DFT results

Task: estimate the PET-MAD-S 1.6 (machine-learned potential) result for S1 Se2 Y2 [No. 12].
Answer: volume 27.7 Å³ per atom

Q: What does PBEsol give for Sn2MnTe4 [C2/m]?
A: The volume is 28.9 Å³ per atom.

Q: What does PBEsol give for Au1 Nb3 Ta2 [No. 65]?
A: The volume is 17.4 Å³ per atom.

Q: What does PBEsol give for Bi1 Co1 La3 [No. 140]?
A: The volume is 28.8 Å³ per atom.

Q: What does PBEsol give for Al1 Ca1 Cu1 [No. 139]?
A: The volume is 21.0 Å³ per atom.

Q: What does r2SCAN give for Al2 Ga1 In3 Sb6 [No. 157]?
A: The volume is 32.2 Å³ per atom.

Q: What does MACE-MPA-0 (machine-learned potential) give for SrCaIrGaO6 [Cm]?
A: The volume is 12.1 Å³ per atom.

Q: What does r2SCAN give for Pd1 Pt7 Zn3 [No. 8]?
A: The volume is 14.8 Å³ per atom.

Q: What does PET-OMat-S (machine-learned potential) give for Ir6 Ni1 Ru1 [No. 65]?
A: The volume is 14.0 Å³ per atom.

Q: What does SG4 give for Ba3 Zn11 [No. 71]?
A: The volume is 20.8 Å³ per atom.

Q: What does PBEsol give for Ag1 Bi3 Br2 O4 [No. 38]?
A: The volume is 18.9 Å³ per atom.

Q: What does r²SCAN+SOC give for CuAuSn [F-43m]?
A: The volume is 18.8 Å³ per atom.